DFT results

formula; system; functional; remark; C_Q (e²qQ/h) of ⁷¹Ga [MHz]
a-Ga2O3; "Ga atom (bonded to 4 O; 3.50 Å from the defect) at an O vacancy with one H 3.0 Å away (charge -1; as H on metal; the missing O was bonded to 3 Ga; the metals nearest to the vacant site are Ga at 1.0 Å, Ga at 1.8 Å, Ga at 2.5 Å, Ga at 3.0 Å and Ga at 3.2 Å)"; LAK on r2SCAN geometries; "such values missed their lab check; a learned potential made the glass; metals trap two of the electrons; includes a lasting rearrangement of the glass; the sign means little, as η is near 1"; -12.8